Calculated properties

monoclinic YMg2Au8 (C2/m, No. 12) | r²SCAN | formation energy -0.53 eV/atom
triclinic C14H15BrO4S (P-1, No. 2) | r2SCAN+rVV10 | formation energy -0.23 eV/atom
ThBi2 (P4/nmm) | r2SCAN+rVV10 | formation energy -0.69 eV/atom
monoclinic NaLiCe2Br8 (P2/m, No. 10) | r2SCAN+U | formation energy -2.04 eV/atom
monoclinic Ba2LaIn2Sb4 (C2/m, No. 12) | r2SCAN+rVV10 | formation energy -0.94 eV/atom
orthorhombic RbNiPu2Se4 (Cmcm, No. 63) | r2SCAN+rVV10 | formation energy -1.53 eV/atom
rhombohedral Sr2Al3Sn (R-3m, No. 166) | r²SCAN | formation energy -0.37 eV/atom
monoclinic C4H6ClN3Zn (P21/c, No. 14) | r2SCAN+rVV10 | formation energy -0.29 eV/atom
orthorhombic Ta4VW3 (Pmmm, No. 47) | r²SCAN | formation energy -0.08 eV/atom
triclinic C13H11CoNO6 (P-1, No. 2) | r2SCAN+rVV10 | formation energy -0.44 eV/atom
triclinic C14H13BrN2OS (P-1, No. 2) | r2SCAN+rVV10 | formation energy -0.10 eV/atom
orthorhombic CaNiSi3 (Cmmm, No. 65) | r²SCAN | formation energy -0.49 eV/atom
cubic Mn3AlC (Pm-3m, No. 221) | r²SCAN | formation energy -0.18 eV/atom
tetragonal Ca2Rh5InP2 (P4/mbm, No. 127) | r²SCAN | formation energy -0.88 eV/atom
orthorhombic MoCr2Ga (Ama2, No. 40) | r²SCAN | formation energy 0.02 eV/atom
orthorhombic K2MgBeP2 (Ibam, No. 72) | r2SCAN+rVV10 | formation energy -0.62 eV/atom